First-principles data

Compound, Space group, Case, Functional, Remark, Result
β-Ga2O3, C2/m, "N on O's site next to Zn on Ga's site, in its lowest form at each charge", r2SCAN, the pair may not be bound; not checked against measurements, "relaxation volume (charge state -2, electron reservoir at the VBM) 8.9 Å³; relaxation volume (charge state -2, electron reservoir at the CBM) -5.5 Å³; strain derivative of the defect formation energy, dE_f/dε, for biaxial tension in the (001) plane, q = -2, EF at the VBM -162 meV/%; formation energy change per unit tensile strain under [100] uniaxial stress, q = -2, EF at the valence band maximum -48 meV/%"
bare Ru(0001), -, "band of the in-plane vibration of H bonded to three Ru (the 3rd highest in wavenumber of 3 such; 2 modes per cell) at the reacting site after the step SiH2Cl* → SiH2* + Cl* (earlier: SiH2Cl2 dissociates at its bond to Cl), 1.0 nm² cell", r²SCAN+rVV10, "such values missed their lab check in r2SCAN+rVV10; two H had left the Si atom beforehand, which the equation doesn't show; the product may have lower forms", lowest harmonic frequency in the band 766 cm^-1; ν̃_harm of the band's highest-wavenumber component 772 cm^-1